Ti in place of Si in the a-SiO$_{2}$ stack between Ru(0001) electrodes, with an added 1.1 O/nm², 2.6 Å from the outer electrode plane, interface 1, nearest neighbours 4 O, 10.5×10¹³ per cm² | PBEsol (remark: one site in one model; another form of the defect shifts it differently; only its sign was checked against measurements) | electron Schottky barrier shift (positive if the effective work function rises): 0.23 eV
O vacancy in amorphous HfO$_{2}$ stack with Ru(0001) electrodes, interface 1, 2.2 Å from the electrode's outermost plane, site bonded to 3 Hf and 1 Ru, 10.5×10¹³ /cm² | r²SCAN (remark: one site in one model; includes a wider rearrangement of the stack; only its sign was checked against measurements) | electron Schottky barrier shift (positive if the effective work function rises): -0.20 eV
interstitial N in a W(110)/m-HfO$_{2}$(010)/W(110) stack, at interface 1, 1.3 Å away from the last atomic plane of the electrode, 9.4×10¹³ cm⁻² | r²SCAN (remark: one site in one model; only its sign was checked against measurements) | electron Schottky barrier shift (positive if the effective work function rises): 0.10 eV
O_N substitution in the TiN(001)/amorphous Al$_{2}$O$_{3}$/TiN(001) sandwich, outermost electrode layer at interface 1, site coordinated by 1 Al + 5 Ti, 8.6×10¹³ cm⁻² | LAK (remark: one site in one model; includes a wider rearrangement of the stack; only its sign was checked against measurements) | electron Schottky barrier shift (positive if the effective work function rises): -0.05 eV
TiN(001)/m-ZrO$_{2}$(010)/TiN(001) stack with 5.5 excess O nm⁻² and an interstitial O, in the electrode, 2.4 Å from interface 1, 9.2×10¹³ cm⁻² | HSE06 (remark: one site in one model; the defect moves or rebonds away from this site; only its sign was checked against measurements) | electron Schottky barrier shift (positive if the effective work function rises): -0.05 eV
Si on Al's site in a stack of amorphous Al2O3 between Mo(110) electrodes with 6.2 more O per nm², 2.9 Å from the electrode's outer plane at interface 1, at a site bonded to 5 O, 8.9×10¹³ per cm² | LAK (remark: one site in one model; includes another atom's leaving its site; includes a wider rearrangement of the stack; only its sign was checked against measurements) | electron Schottky barrier shift (positive if the effective work function rises): -0.30 eV
an O vacancy in a stack of monoclinic HfO2(001) between TiN(111) electrodes, 4.5 Å from the electrode's outer plane at interface 1, in the monoclinic HfO2, at a site bonded to 3 Hf, 6.3×10¹³ per cm² | LAK (remark: one site in one model; only its sign was checked against measurements) | electron Schottky barrier shift (positive if the effective work function rises): -0.03 eV
O at C's lattice site in an m-HfO$_{2}$(001) stack between TaC(001) electrodes, 4.4 angstrom beneath interface no. 1 within the electrode, bonding partners 6 Ta, 7.5×10¹³ per square centimetre | HSE06 (remark: one site in one model; only its sign was checked against measurements) | electron Schottky barrier shift (positive if the effective work function rises): 0.00 eV